SevenNet-0 (machine-learned potential) gives the point defect V_{Hf} (q = 0) (next to 6 Te) in Hf2SeTe3 in P3m1, #156 (24-atom cell, from the pure elements) (remark: doubtful: it includes the strain energy of another functional's geometry) an energy of formation of 2.8 eV. SevenNet-0 (machine-learned potential) predicts that a neutral Al vacancy in Ga2AlPSb2 in P3m1 (24-atom cell, from the pure elements) has an energy of formation of 1.0 eV. MACE-MPA-0 (machine-learned potential) predicts that the point defect O_{i} (q = 0) in SnZnCu2Se4 in I-42m, #121 (32-atom cell, from the pure elements) (remark: doubtful) has an energy of formation of -0.4 eV. DFT-PBE predicts that the point defect V_{As} (q = 0) (site 4 of 4) in Al2GaBAs4 in Pm, #6 (32-atom cell, from the pure elements) has an energy of formation of 3.0 eV. DFT-PBE predicts that the point defect V_{O} (q = 0) (site 1 of 3) in GeSi2O6 in C2, #5 (36-atom cell, from the pure elements) (remark: doubtful: it includes the strain energy of another functional's geometry) has an energy of formation of 3.8 eV. SevenNet-0 (machine-learned potential) predicts that a neutral Nb vacancy in NbP in I41md (36-atom cell, Nb-rich) has an energy of formation of 2.2 eV. DFT-PBE gives the point defect V_{Fe} (q = 0) (6-fold site) in Fe3Mo3N in Fd-3m, #227 (28-atom cell, from the pure elements) (remark: not the ground state) an energy of formation of 1.6 eV. PET-OMat-S (machine-learned potential) gives the point defect V_{Zn} (q = 0) in ZnTe in I-4m2, #119 (under -1% of biaxial strain in the (001) plane, 32-atom cell, Te-rich) an energy of formation of 1.2 eV. DFT-PBEsol gives the point defect Mg_{Al} (q = 0) (4-fold site) in Al2MgO4 in Imma, #74 (28-atom cell, from the pure elements) an energy of formation of 3.6 eV. DFT-PBEsol gives the point defect Sb_{As} (q = 0) in In4P2AsSb in Pm, #6 (32-atom cell, from the pure elements) an energy of formation of 0.4 eV. DFT (LDA) gives a neutral Ga interstitial in GaAlN2 in P3m1 (36-atom cell, from the pure elements) (remark: doubtful: it includes the strain energy of another functional's geometry) an energy of formation of 8.9 eV. MACE-MPA-0+D3(BJ) (machine-learned potential) gives the point defect Li_{i} (q = 0) in alpha-PbO2-type MgH2 (24-atom cell, H-rich) an energy of formation of 0.1 eV. DFT-PBEsol gives the point defect Ni_{Ru} (q = 0) in NiRu in R-3m, #166 (32-atom cell, Ru-rich) an energy of formation of -0.7 eV. WC predicts that the point defect Li_{i} (q = 0) in inverse perovskite BaLiF3 (40-atom cell, from the pure elements) (remark: doubtful: it includes the strain energy of another functional's geometry) has an energy of formation of 3.5 eV. MACE-MPA-0 (machine-learned potential) gives the point defect Si_{Ge} (q = 0) (site 1 of 2) in GeSiC2 in P3m1, #156 (under -1% of biaxial strain in the (0001) plane, 32-atom cell, from the pure elements) an energy of formation of -1.5 eV. DFT-PBE gives the point defect Ni_{V} (q = 0) in D022 Ni3V (36-atom cell, Ni-rich) an energy of formation of 0.2 eV.